Formula  Space group  Case  Theory  Electronic density of states near the Fermi level (within about 0.4 eV) [states/eV per atom]  Strain energy [meV atom⁻¹]  Average of the two in-plane principal stresses (tension taken as positive) [GPa]
Mo6SbS8  #148  +4.5% (0001) biaxial strain, out-of-plane dimension fixed  DFT-LDA  0.503  37.99  6.614